Computed values

- MgHg3SeTe3 (space group R3m): PBEsol B_0 42 GPa
- Pt6Ga8Ge (space group R-3): r2SCAN+SOC (remark: doubtful: it includes the strain energy of another functional's geometry) E_f -0.56 eV/atom
- Hf4C3Ge (space group P63/mmc): PBEsol density of electronic states g(E) within roughly 0.4 eV on either side of the Fermi level 0.207 states/eV per atom
- Sn2Si3C2Ge3(100) surface (space group I-4m2), 7.5 Å film: r2SCAN (remark: doubtful: the cells may differ in a second way, such as a distortion that only some of them made, so their differences needn't come from the stated change) work function 4.87 eV
- AlBP2(100) surface (space group Pmn21), 12.1 Å film: r2SCAN+D3(BJ) ionization potential 5.39 eV
- Cd3ZnS3Se (space group Amm2), In_{Cd} (next to 2 S and 2 Se), 1 in 12: SevenNet-l3i5+D3(BJ) (machine-learned potential) ΔE_sub -0.14 eV
- Ti2RuAl3(10-10) surface (space group P63/mmc), 13.2 Å film: HISS+SOC calculated E_g 0.00 eV
- rhombohedral Mn5Al8, Si_{Mn} (next to 6 Al and 6 Mn), 1 in 10: HSE06 density of electronic states g(E) within roughly 0.4 eV on either side of the Fermi level 0.360 states/eV per atom, spin polarization near the Fermi level -19.10 %, net spin magnetic moment per cell 31.27 μ_B, highest spin moment of any atom 4.045 μ_B